Compound & Space group & Theory & Remark & Result \\
\hline
Na3YBr6 & P21/c & diffusion Monte Carlo on cohesion (with LDA's fixed nodes, against r2SCAN) & - & diffusion Monte Carlo correction to the cohesive energy 0.11 eV atom⁻¹ \\
brannerite-type CoV2O6 & - & r2SCAN+U & - & relative gain in the moments on expanding the lattice by 1% in volume 0.02 % \\
CaLaAlO4 & I4mm & DFT (r2SCAN) & - & bulk modulus 169 GPa \\
TiIrSi & Pnma & DFT (r2SCAN) & - & ρ 10.27 g/cm³; E_hull (compound itself excluded from the hull) -134 meV per atom; cohesive energy per atom 6.56 eV atom⁻¹; density of states at the Fermi energy 0.75 per eV per atom \\
Li3VF6 & Pna21 & r2SCAN+U & - & shear modulus G 29 GPa; tensile modulus 74 GPa \\
Rb2LiSb & Cmcm & r2SCAN+rVV10 & - & bulk modulus 15 GPa \\
CaB2C6 & Fmm2 & the Wannier-Mott model (on r2SCAN's masses and permittivity) & by the Wannier-Mott model & calculated exciton binding energy Eb accounted for in the optical band gap 0.03 eV \\
Magnéli phase V4O7 & - & hybrid DFT (HSE06) & - & E (HSE06) 259 GPa; shear modulus (HSE06) 99 GPa; incompressibility 220 GPa \\
Fe5Co & Cmmm & r2SCAN+DMFT at 600 K with a fixed double counting, paramagnetic & - & Eg (DMFT, paramagnetic) 0.0 eV; maximum DMFT instantaneous local moment √⟨m_z²⟩ 2.48 μ_B; max. long-lived local moment mz (DMFT, PM phase) 2.07 μ_B \\
Sc7Ge2Te2 & C2/m & DFT (r2SCAN) & - & bulk modulus 78 GPa \\
AgCuAl2Se4 & I-42m & hybrid DFT (HSE06) & - & calculated VBM–CBM gap 1.76 eV \\
mu-Mo6Co7 & - & DFT (r2SCAN) & - & ρ 9.84 g/cm³; E_hull (compound itself excluded from the hull) 82 meV per atom; cohesive energy per atom 5.04 eV atom⁻¹; density of states at the Fermi energy 0.86 per eV per atom \\
KMgBr3 & P63/mmc & r2SCAN+rVV10 & - & calculated VBM–CBM gap 4.56 eV \\
L12 Ti3Al & - & DFT (r2SCAN) & - & first-step H2 uptake by mass 0.59 % \\
Sr2CdTeO6 & P21/c & HSEsol & - & magnetic moment 0.00 μB per atom \\
CuGaSeS & I212121 & r2SCAN's harmonic phonons, and in part a learned potential's expansion of a structure that it relaxed and DFT didn't & - & band gap shift due to zero-point motion, with phonons from r2SCAN -70 meV; band-gap shift ΔEg at room temperature from the static-lattice value, using r2SCAN phonons -110 meV; band gap temperature coefficient near 300 K (r2SCAN phonons) -0.249 meV/K \\
AcVO4 & P21/c & r2SCAN+U & - & magnetic moment 0.00 μB per atom \\
Nd3RuO7 & Amm2 & DFT (r2SCAN) & 4f levels left out & calculated minimum direct band gap 1.33 eV \\
LaHf3N4 & R-3m & DFT (r2SCAN) & - & magnetic moment 0.00 μB per atom \\
monoclinic K2TeCl6(010) & - & r2SCAN+rVV10 & - & E_surf 0.20 J/m2 \\
CaNi2F6 & P-31m & r2SCAN+U & - & shear modulus G 35 GPa; tensile modulus 92 GPa \\
Zr2B & R-3m & DFT (r2SCAN) & - & cell volume per atom 17.0 Å^3/atom \\
Ba2Cr2Ti4O13 & C2/m & r2SCAN+U & - & highest magnetic moment on any atom 2.35 μ_B; magnetization 0.00 T; E(lowest non-FM order) − E(FM) -6 meV per magnetic atom \\
Mg4TeSe3 & I-42m & diffusion Monte Carlo on cohesion (with LDA's fixed nodes, against r2SCAN+rVV10) & - & diffusion Monte Carlo correction to the cohesive energy -0.12 eV atom⁻¹ \\